Calculated properties

## Er$_{3}$CuSnS$_{7}$ in P6$_{3}$, No. 173, erbium antisite on the tin site
r2SCAN with HSE06 band edges results
remark: further charges may be stable; 4f levels left out
acceptor ionization energy (-/0): 0.42 eV
transition level ε(-/0) measured down from the CBM: 2.06 eV